Calculations on a neutral Cs vacancy (site 2 of 2) in Cs3HF2 (Immm) (30-atom cell) with GGA-PBEsol yield a cell spin magnetic moment of 0.999 μ_B and a largest on-site spin moment of 0.082 μ_B.

Calculations on vacancy-ordered double perovskite PtK2Br6 (111) (No. 225) (6.1 Å film) with PW91 yield an ionization potential (IP) of 6.38 eV.

Calculations on a substitutional chlorine impurity at the oxygen site (site 3 of 3) in CrO3 (No. 40) (1 in 24) with r2SCAN+rVV10 (remark: doubtful) yield a substitutional energy of 1.79 eV.

Calculations on a substitutional selenium impurity at the nitrogen site in gamma-Ge3N4 (No. 227) (1 in 16) with GGA-PBEsol yield a calculated energy gap between occupied and unoccupied states of 0.000 eV.